DFT results

1. Sc5TiIn6 (Immm), (001) surface, 13.3 Å film: DFT-PBEsol workfunction 3.9 eV
2. stannite-type Cu₂HgSnTe₄: HSE12 (remark: doubtful) calculated largest spacing between adjacent energy levels near the Fermi level 0.642 eV, calculated occupied-unoccupied gap 0.642 eV
3. anticotunnite Mg₂Si, (010) facet, 6.3 Å thick layer: DFT-r2SCAN mean nearest-neighbour (NN) spacing 2.648 angstrom, film thickness measured between the outermost atomic centers 4.678 angstrom, minimum atomic pair distance r_min 2.634 angstrom
4. TaMoO₄ (I4₁md), (100) facet, 3.4 Å thick layer: DFT-r2SCAN workfunction 5.5 eV
5. HfIr₂Ga (Fmmm): DFT-HSE06 compression modulus 239 GPa
6. TiTa₂Mo₆ (P-31m), (11-20) facet, 7.7 Å thick layer: DFT-HSE06 DOS near EF (about ±0.2 eV) 0.674 states/eV per atom
7. Ga4AlSb5 (I-4), neutral Sb vacancy (next to 4 Ga), 30-atom cell: DFT-PBEsol calculated occupied-unoccupied gap 0.000 eV
8. L12 TaRh3 (Pm-3m): DFT (LDA) DOS near EF (about ±0.2 eV) 0.533 states/eV per atom, average Fermi velocity 5.293 10⁵ m/s